Computed values

We ran r²SCAN on Si migration by the vacancy mechanism in IrAl (Pm-3m) (on Al's site, paired with a vacancy of Al) (remark: not checked against measurements; the ideal crystal is unstable in this method) and found that its solute–vacancy binding energy (positive = attractive) is 0.38 eV.

We ran RPBE on r²SCAN geometries on hafnium diffusion via vacancies in tantalum nitride (TaN) (No. 187) (on the Ta sublattice, in a pair with one Ta vacancy) (remark: not checked against measurements) and found that its solute–vacancy binding energy (positive = attractive) is 0.27 eV.

We ran optB86b-vdW on r²SCAN geometries on gold diffusion via vacancies in Ru2Al3 (No. 139) (Au substituting for Al together with an Al vacancy as the initial state, whose lowest-energy solute-vacancy complex places Au on an Ru site) (remark: not checked against measurements; the host rearranges differently round the pair and the lone vacancy) and found that its solute–vacancy binding energy (positive = attractive) is 0.35 eV.

We ran RPBE on r²SCAN geometries on lithium diffusion via vacancies in zirconium disilicide (ZrSi2) (No. 63) (on Si's site, paired with a Si vacancy, axes c < a < b) (remark: not checked against measurements) and found that its solute–vacancy binding energy (positive = attractive) is -0.20 eV.

We ran RPBE on r²SCAN geometries on Ca migration by the vacancy mechanism in Ni2Si (Pnma) (on Ni's site, paired with a vacancy of Ni, axes b < a < c) (remark: not checked against measurements) and found that its solute–vacancy binding energy (positive = attractive) is 0.45 eV.

We ran PBEsol on r²SCAN geometries on palladium diffusion via vacancies in ScAl (No. 221) (on the Al sublattice, in a pair with one Al vacancy) (remark: not checked against measurements) and found that its solute–vacancy binding energy (positive = attractive) is 0.25 eV.

When chromium diffusion via vacancies in niobium disilicide (NbSi2) (No. 180) (on the Nb sublattice, in a pair with one Nb vacancy) is calculated with r²SCAN (remark: not checked against measurements), the solute–vacancy binding energy (positive = attractive) is 0.19 eV.

We ran optB86b-vdW on r²SCAN geometries on silicon diffusion via vacancies in Mo3Al (No. 223) (Si substituting for Mo together with an Mo vacancy as the initial state, whose lowest-energy solute-vacancy complex places Si on an Al site) (remark: not checked against measurements; the host rearranges differently round the pair and the lone vacancy) and found that its solute–vacancy binding energy (positive = attractive) is 1.27 eV.